Simulation summary

Formula  Symmetry  Case  Theory  Remark  Electron effective mass [m_e]
r-BN  -  -  MS2  -  0.50
Al4Y3LaO12  #229  -  r²SCAN+D3(BJ)-ATM  -  0.49
ordered MoS1.5Se0.5  #10  two-dimensional crystal, 2L  r²SCAN  doubtful  0.77
ordered Ba0.5Sr0.5Ti0.5Hf0.5O3  #82  -  GGA-PBEsol  doubtful  0.67
TaAsO5  C2/c  -  GGA-PBEsol  -  0.80
orthorhombic GeS  -  -  LDA  -  0.26
ordered MoS0.75Te0.25Se  #6  -  LDA  doubtful  0.57
Sb4Se3Te3  Pmn21  -  PBE+D3(BJ)  doubtful: the k-points may have missed a band edge, or a crossing of bands  0.17
InAlSc4YN7  #8  -  GGA-PBE  -  0.37
ordered Zr0.5Ti0.5SnS4  #3  -  GLLB-SC  doubtful  0.66
ordered Ta0.5Nb0.5N  #5  -  LDA  doubtful  0.46
Bi2Te2S  #166  two-dimensional crystal, 2L  PBEsol+D3(BJ)  -  0.08
NbTaAlScO8  #8  -  RPBE  -  1.22
ordered ZrNCl0.75I0.125Br0.125  -  two-dimensional crystal  r²SCAN  -  0.35
ordered Zn0.75Cd0.25P2  #21  -  GGA-PBEsol  -  0.27
NbSc2LiO6  #6  -  GGA-PBE  doubtful  2.33
ordered MoS0.75Se1.25  #6  -  rev-vdW-DF2  doubtful  0.58
Cd2BeSSe2  #44  -  GGA-PBE  -  0.13
Ag2CS3  Cmc21  -  GGA-PBE  doubtful: the gap is so narrow that the bands may be inverted  0.73
BiAsS2I2  #26  -  GLLB-SC  -  0.36
ordered ZnTe0.5Se0.25S0.25  #111  -  SCAN  -  0.14
Sb2Sn2O7  Fd-3m  -  BLYP  -  0.42
K2Pd3Te4  Fddd  -  WC  -  0.45
GaBiO3  #155  -  GGA-PBEsol  -  0.45
Hf2SnSiO8  I-4m2  -  LAK  -  0.56
ScAlO3  R-3  -  r²SCAN  -  2.62
ordered Na0.5Li0.5Ta0.5Nb0.5O3  #146  -  GGA-PBE  -  1.20
InMgPO5  #14  -  GGA-PBEsol  -  0.46
AlIn2P2Sb  #44  -  GGA-PBEsol  -  0.06
MnNa3CAsO7  #11  -  GGA-PBE  -  0.53
HfPtS2Se2  Pm  sheet, 2 layers  LDA  doubtful: the gap is so narrow that the bands may be inverted  0.45
NaBiSSe  R3m  -  r²SCAN+D4  -  0.23